First-principles data

the reaction MoO(NH3)Cl4* → MoOCl4* + NH3* on Mo/N-terminated β-Mo2N(001) / harmonic transition-state theory on rev-vdW-DF2 (remark: this method missed its lab check on barriers; the program warned about an electronic state; only an estimate, as no saddle converged; further bonds break past the saddle) / log10 of the reverse rate constant in s⁻¹ at 300 °C, per site at unit coverages: -1.7
Mo(321) with adsorbed CH3F / optB88-vdW//rev-vdW-DF2 (remark: the same calculation in rev-vdW-DF2 missed its lab check) / adsorption energy, with more negative values meaning stronger binding: -0.54 eV / formation energy w.r.t. CH4(g) + HF(g) + H2(g): 0.54 eV
hydroxylated rutile SnO2(110), with 4.7 terminal OH and 4.7 bridging OH per nm², band of the bend of OH bonded to two Sn (the lower in wavenumber of 2 such; 6 modes per cell), 1.3 nm² cell / GGA-PBEsol (remark: not checked against measurements; rough, from few k-points) / IIR per cell (in-plane, x + y): 1100 km/mol
amorphous SiO2 with 4.1×10¹⁴ OH/cm², reaction benzotriazole → C6H4N3* + H* (by N-H scission, opening one of the surface's Si-O bonds), 1.45 nm² cell / rev-vdW-DF2//r2SCAN+rVV10 (remark: not checked against measurements; one patch of a glass that a learned potential made; the slab has a lower form) / ΔEr for forming the adsorbed products from the non-interacting reactants: -0.40 eV
Pca21-phase HfO2 in which Zr fills adjacent cation planes normal to b in turn, on 75% of the cation sites, stress-free, Zr24Hf8O64 cell / GGA-PBEsol (remark: not checked against measurements) / polycrystalline bulk modulus in the Hill approximation: 212 GPa / GH: 106 GPa
gaseous Mo(EtCp)(CO)2, name: dicarbonyl(ethylcyclopentadienyl)molybdenum / binary-encounter-Bethe (BEB) theory on Hartree-Fock orbitals with an ωB97M-V threshold (remark: not checked against measurements; its ionization threshold is unsure; Hartree-Fock's electronic state may differ from DFT's) / total ionisation cross section σ_ion for 8 eV electrons: 0.132 Å² / total ionisation cross section σ_ion for 10 eV electrons: 0.984 Å² / total ionisation cross section σ_ion for 12 eV electrons: 2.38 Å² / total ionisation cross section σ_ion for 15 eV electrons: 4.49 Å² / total ionisation cross section σ_ion for 20 eV electrons: 9.39 Å² / total ionisation cross section σ_ion for 30 eV electrons: 17.3 Å²
SiHI2 adsorbed on the Si-terminated CoSi2(111) surface / rev-vdW-DF2 (remark: some starts fell apart, so it may be short-lived) / total net Bader charge summed over the adsorbate atoms: -0.09 e / ΔΦ upon adsorption (1 adsorbate per 1.12 nm²): 0.26 eV / highest harmonic wavenumber of the adsorbate: 2090 cm-1
an isolated pair of neutral Y and Te atoms, lowest electronic state found / scalar-relativistic r2SCAN / energy separation of the two lowest-lying electronic configurations found at an internuclear distance of 1.4 Å: 0.66 eV / energy separation of the two lowest-lying electronic configurations found at an internuclear distance of 1.5 Å: 0.01 eV / energy separation of the two lowest-lying electronic configurations found at an internuclear distance of 1.6 Å: 0.30 eV / energy separation of the two lowest-lying electronic configurations found at an internuclear distance of 1.8 Å: 0.76 eV / energy separation of the two lowest-lying electronic configurations found at an internuclear distance of 2.4 Å: 0.96 eV
hydrolysis of the Si–N bond in the silicon nitride cluster model Si(NH2)2F-NHSiH3 by water in aqueous solution, 4 further explicit waters, in pure water, associative path / PBE0-D3(BJ)/SMD//B3LYP-D4 (remark: this method missed its lab check; in ωB97M-V/SMD it lies below a neighboring minimum, so is no barrier from that side) / Gibbs free energy of the second transition state (H transfer) relative to the separated reactants at 25 °C: 47.6 kJ/mol / G_rel of the 3rd TS (2 H transfers, T = 25 °C, separated reactants as reference): 42.2 kJ/mol / TS5 Gibbs free energy w.r.t. reactants at infinite separation (H transfer, 25 °C): 18.7 kJ/mol
an isolated pair of neutral Nb and Rh atoms, lowest electronic state found, classical scattering by the repulsive part of the potential, by centre-of-mass energy / scalar-relativistic LDA (remark: not checked against measurements) / diffusion cross section at 100 eV: 4.37 Å² / diffusion cross section at 300 eV: 2.97 Å² / diffusion cross section at 1000 eV: 1.76 Å² / diffusion cross section at 3000 eV: 0.939 Å²
CaPd3O4 [Pm-3n], r2SCAN structure / r2SCAN + Boltzmann transport with a constant mean free path (remark: not checked against measurements; it has a gap, or nearly one, in some functional, so may be no metal) / transverse Lorentz-force magnetoresistance Δρ/ρ (mean over three axes, B × MFP = 100 T nm): 4.2 % / transverse Lorentz-force magnetoresistance Δρ/ρ (mean over three axes, B × MFP = 1000 T nm): 150 % / three-axis-averaged longitudinal orbital magnetoresistance at Bλ = 100 T·nm: 1.4 % / three-axis-averaged longitudinal orbital magnetoresistance at Bλ = 1000 T·nm: 20 %
an isolated pair of neutral Cd and W atoms, lowest electronic state found, classical scattering by the repulsive part of the potential, by centre-of-mass energy / scalar-relativistic r2SCAN (remark: not checked against measurements) / diffusion cross section at 100 eV: 5.38 Å² / diffusion cross section at 300 eV: 3.46 Å² / diffusion cross section at 1000 eV: 2.02 Å² / diffusion cross section at 3000 eV: 1.14 Å²
the aqueous equilibrium [TaO(OH)3(H2O)2] + NH3 ⇌ [TaO(NH3)(OH)3(H2O)] + H2O / DLPNO-CCSD(T)/CBS//B3LYP-D4 plus ωB97M-V/SMD solvation with no outer waters (remark: not checked against measurements, and ωB97M-V/SMD's mean absolute error on binding constants is 8.1 log units) / base-10 logarithm of the equilibrium constant at 25 °C: 3.9
diamond cubic Si [Fd-3m], Al on Si's site next to interstitial Cr, charge +1, spin 2, about Cs symmetry, nucleus: Si with 4 Si at 2.33 to 2.36 Å, 4.88 Å from the atom with the most spin / HSE (remark: the isotropic part lacks core polarization) / isotropic ²⁹Si hyperfine parameter A_iso: -6.12 MHz / axial spin-dipolar term b of the ²⁹Si A-tensor (A∥ = a_iso + 2b): -0.63 MHz
NbAs [I41md], free-standing (112) slab, 0.68 nm thick,, 6 atomic layers, unlike faces with the top one Nb-terminated, 300 K, current along [11-1] / RPBE on rescaled r2SCAN geometries (remark: not checked against measurements; functionals differ widely on its moments; very sensitive to the Fermi level) / ballistic Landauer conductance per width: 1.17 G₀/nm / area-specific ballistic conductance G_bal/A: 0.133 ×10¹⁵ S/m² / conductance per unit cross section relative to bulk in the ballistic limit: 4.17 / σ/σ_bulk in the constant relaxation time approximation with τ = τ_bulk: 2.19 / majority-spin fraction of the ballistic conductance: 67 %
ZnS [F-43m], coherent twin boundary on (111), a rotation twin / PBEsol on r2SCAN geometries (remark: not checked against measurements) / planar fault energy: 6.0 mJ/m²